DFT results

crystal, case, method, remark, result
CCH₂CH₂CCCH₂CHC* dissociation to CCH₂CH₂CCCHCHC* + H* at the (0001) surface of ruthenium, -, harmonic transition-state theory on RPBE//rev-vdW-DF2, -, "log10 of the forward rate constant in s⁻¹ (200 °C) 6.4; log10 of the forward rate constant in s⁻¹ (300 °C) 7.6; log10 of the forward rate constant in s⁻¹ (400 °C) 8.5; log10 of the backward rate constant in s⁻¹ (300 °C, per site at unit coverages) 6.0"
low-density amorphous structure of InGaZnO₄ at 4.75 grams per cubic centimetre, "O atom (bonded to 2 In and 2 Ga at 1.88 to 2.41 Å), pristine structure from quench run 6", LAK on r2SCAN geometries, such values missed their lab check; a learned potential made the glass, quadrupole coupling C_Q of ¹⁷O -3.03 MHz